DFT results

Ti2AlN in R-3m / DFT (r2SCAN) / density of electronic states g(E) within roughly 0.2 eV on either side of the Fermi level 0.436 states/eV per atom / ⟨v$_{F}$⟩ 3.491 10⁵ m/s / direction-averaged Drude plasma frequency 3.762 eV / ab-plane unscreened plasma frequency 3.770 eV / free-carrier plasma energy in the c direction 3.744 eV / ρ × λ (directional average) 14.92 10⁻¹⁶ Ω m²
hexagonal NbNi$_{2}$ in P6/mmm / rMS-RPBEl / density of electronic states g(E) within roughly 0.2 eV on either side of the Fermi level 1.391 states/eV per atom / ⟨v$_{F}$⟩ 3.159 10⁵ m/s
tetragonal HfZrMoPd in P4mm / WC / density of electronic states g(E) within roughly 0.2 eV on either side of the Fermi level 0.671 states/eV per atom / ⟨v$_{F}$⟩ 3.869 10⁵ m/s
CsCl-type VRu / BLYP / density of electronic states g(E) within roughly 0.2 eV on either side of the Fermi level 1.930 states/eV per atom / ⟨v$_{F}$⟩ 2.672 10⁵ m/s
orthorhombic Ga$_{2}$AlNSb$_{2}$ in Imm2 / DFT-LDA / density of electronic states g(E) within roughly 0.2 eV on either side of the Fermi level 0.126 states/eV per atom
monoclinic Ta$_{5}$Pt in C2/m, (100) in-plane biaxial strain of -0.75% / DFT (PBEsol) / density of electronic states g(E) within roughly 0.2 eV on either side of the Fermi level 0.643 states/eV per atom / energy difference ΔE with respect to the unstrained lattice 1.850 meV/atom / mean in-plane stress (negative in compression) -2.347 GPa
hexagonal Nb$_{4}$ZnGeC$_{2}$ in P$\bar{6}$m2 / DFT-LDA / density of electronic states g(E) within roughly 0.2 eV on either side of the Fermi level 0.415 states/eV per atom
In2H2IBr3 in P3m1, on the lattice of Sc2H2IBr3 / MS2 / density of electronic states g(E) within roughly 0.2 eV on either side of the Fermi level 0.158 states/eV per atom
Zr2GaN in R-3m / hybrid DFT (HSE06) / density of electronic states g(E) within roughly 0.2 eV on either side of the Fermi level 0.304 states/eV per atom / ⟨v$_{F}$⟩ 5.250 10⁵ m/s / Hill shear modulus 89.67 GPa / VRH Young's modulus 225.1 GPa / C11 292.8 GPa / C12 74.90 GPa
tetragonal Au$_{5}$Cu$_{3}$ in P4/mmm / DFT-LDA / density of electronic states g(E) within roughly 0.2 eV on either side of the Fermi level 0.307 states/eV per atom
Hf2ZrAg in P4/mmm / DFT-LDA / density of electronic states g(E) within roughly 0.2 eV on either side of the Fermi level 0.675 states/eV per atom / ⟨v$_{F}$⟩ 3.450 10⁵ m/s
rhombohedral In$_{3}$GaP$_{4}$ in R$\bar{3}$m / TASK / density of electronic states g(E) within roughly 0.2 eV on either side of the Fermi level 0.463 states/eV per atom
monoclinic Ba$_{2}$N$_{2}$Br in C2/c, uniaxially strained by -1.6% along [100] / hybrid DFT (HSE06) / density of electronic states g(E) within roughly 0.2 eV on either side of the Fermi level 0.160 states/eV per atom / energy difference ΔE with respect to the unstrained lattice 0.949 meV/atom / tension-positive uniaxial stress -0.773 GPa
YRh2NiB in P4/mmm, +2% uniaxial strain along [100] / WC / density of electronic states g(E) within roughly 0.2 eV on either side of the Fermi level 0.066 states/eV per atom
orthorhombic TaPdIn in Cmcm / r2SCAN+D3(BJ)-ATM / density of electronic states g(E) within roughly 0.2 eV on either side of the Fermi level 0.374 states/eV per atom
orthorhombic WMo$_{3}$ in Cmmm / hybrid DFT (HSE06) / density of electronic states g(E) within roughly 0.2 eV on either side of the Fermi level 0.437 states/eV per atom / ⟨v$_{F}$⟩ 7.786 10⁵ m/s
SrGaSi in P-6m2 / AM05 / density of electronic states g(E) within roughly 0.2 eV on either side of the Fermi level 0.373 states/eV per atom / ⟨v$_{F}$⟩ 6.218 10⁵ m/s / direction-averaged Drude plasma frequency 4.191 eV / ab-plane unscreened plasma frequency 4.622 eV / free-carrier plasma energy in the c direction 3.155 eV / ρ × λ (directional average) 18.66 10⁻¹⁶ Ω m²
trigonal Mg$_{2}$Pd$_{3}$Sb in P$\bar{3}$m1, (0001) in-plane biaxial strain of +2.4% / OFR2 / density of electronic states g(E) within roughly 0.2 eV on either side of the Fermi level 0.349 states/eV per atom / mean in-plane stress (negative in compression) 4.793 GPa
monoclinic AgCdBi in C2/m / AM05 / density of electronic states g(E) within roughly 0.2 eV on either side of the Fermi level 0.234 states/eV per atom
monoclinic Be$_{2}$Pb$_{2}$P$_{3}$Sb in C2, lattice fixed to that of Be$_{2}$Sn$_{2}$P$_{3}$Sb / DFT (PBEsol) / density of electronic states g(E) within roughly 0.2 eV on either side of the Fermi level 0.086 states/eV per atom
orthorhombic TiCu in Pmma / DFT-LDA / density of electronic states g(E) within roughly 0.2 eV on either side of the Fermi level 1.153 states/eV per atom / ⟨v$_{F}$⟩ 2.663 10⁵ m/s / largest single-site spin moment (m$_{max}$) 0.009 μB
T′-La2PdO4 in I4/mmm / DFT (r2SCAN) / density of electronic states g(E) within roughly 0.2 eV on either side of the Fermi level 0.457 states/eV per atom
rhombohedral NiRhF$_{6}$ in R$\bar{3}$, +2.4% (0001) biaxial strain, out-of-plane dimension fixed / DFT-LDA / density of electronic states g(E) within roughly 0.2 eV on either side of the Fermi level 0.797 states/eV per atom / spin polarization ratio near the Fermi energy -53.61 % / largest single-site spin moment (m$_{max}$) 1.654 μB
cubic MgSc$_{2}$Cd in Fm$\bar{3}$m / BLYP / density of electronic states g(E) within roughly 0.2 eV on either side of the Fermi level 1.201 states/eV per atom / ⟨v$_{F}$⟩ 2.185 10⁵ m/s